a-InGaZnO$_4$ (cooling rate 270 K/ps), O atom (neighbours Ga at 1.78 Å (which has 4 O), Zn at 1.91 Å (4 O), Zn at 2.03 Å (3 O); 2.67 Å from the defect) at an O vacancy holding one H (charge -1; as H on metal; the missing O was bonded to 1 In, 1 Ga and 2 Zn; nearest metals Zn at 1.8 Å, In at 2.0 Å, Ga at 2.2 Å, Zn at 2.3 Å and In at 3.4 Å) by HSE06 on r2SCAN geometries (remark: such values missed their lab check; a learned potential made the glass; it may ionize in a larger cell; metals trap two of the electrons, and in HSE06 such forms are almost never as stable as charge +1; includes a lasting rearrangement of the glass) => ¹⁷O quadrupolar coupling constant C_Q -4.83 MHz, quadrupole asymmetry parameter η 0.60